DFT results

r²SCAN+rVV10 gives Sr5Si2As6 (space group Pbam, No. 55) an average QTAIM atomic volume of Sr of 19.6 Å3, an average QTAIM atomic volume of Si of 16.6 Å3 and an average QTAIM atomic volume of As of 36.1 Å3.
r²SCAN+rVV10 predicts that PbMgCdBr6 (space group P-31c) has an average QTAIM atomic volume of Pb of 25.5 Å3, an average QTAIM atomic volume of Mg of 6.0 Å3, an average QTAIM atomic volume of Cd of 16.9 Å3 and an average QTAIM atomic volume of Br of 37.1 Å3.
r²SCAN+rVV10 gives CsAs2Te4 (space group P1, No. 1) an average QTAIM atomic volume of Cs of 38.9 Å3, an average QTAIM atomic volume of As of 27.1 Å3 and an average QTAIM atomic volume of Te of 41.7 Å3.
r2SCAN meta-GGA gives Pd7InBi2 (space group I4/mmm) an average QTAIM atomic volume of Pd of 18.3 Å3, an average QTAIM atomic volume of In of 14.6 Å3 and an average QTAIM atomic volume of Bi of 22.5 Å3.
r2SCAN meta-GGA predicts that PtP2 (space group Pnnm) has an average QTAIM atomic volume of Pt of 17.7 Å3 and an average QTAIM atomic volume of P of 15.2 Å3.
r2SCAN meta-GGA gives RbK2Al3F12 (space group R-3m, No. 166) an average QTAIM atomic volume of Rb of 21.9 Å3, an average QTAIM atomic volume of K of 22.6 Å3, an average QTAIM atomic volume of Al of 3.0 Å3 and an average QTAIM atomic volume of F of 14.8 Å3.
r2SCAN meta-GGA predicts that SmZrF7 (space group P21, No. 4) has an average QTAIM atomic volume of Sm of 14.6 Å3, an average QTAIM atomic volume of Zr of 9.9 Å3 and an average QTAIM atomic volume of F of 16.0 Å3.
r2SCAN meta-GGA predicts that ErSi (erbium monosilicide) (space group Cmcm, No. 63) has an average QTAIM atomic volume of Er of 17.0 Å3 and an average QTAIM atomic volume of Si of 24.7 Å3.
r²SCAN+rVV10 predicts that CsCuZn2Cl6 (space group C2/c, No. 15) has an average QTAIM atomic volume of Cs of 37.9 Å3, an average QTAIM atomic volume of Cu of 17.3 Å3, an average QTAIM atomic volume of Zn of 12.6 Å3 and an average QTAIM atomic volume of Cl of 31.5 Å3.
r2SCAN meta-GGA predicts that Cs2AgF8 (space group C2/m) has an average QTAIM atomic volume of Cs of 36.4 Å3, an average QTAIM atomic volume of Ag of 9.9 Å3 and an average QTAIM atomic volume of F of 15.9 Å3.
r2SCAN meta-GGA predicts that FeCoRh4Ga2 (space group P4/mmm, No. 123) has an average QTAIM atomic volume of Fe of 9.8 Å3, an average QTAIM atomic volume of Co of 10.4 Å3, an average QTAIM atomic volume of Rh of 16.0 Å3 and an average QTAIM atomic volume of Ga of 10.8 Å3.
r2SCAN meta-GGA gives Ra2ScOsO6 (space group Fm-3m, No. 225) an average QTAIM atomic volume of Ra of 23.4 Å3, an average QTAIM atomic volume of Sc of 8.5 Å3, an average QTAIM atomic volume of Os of 10.7 Å3 and an average QTAIM atomic volume of O of 12.4 Å3.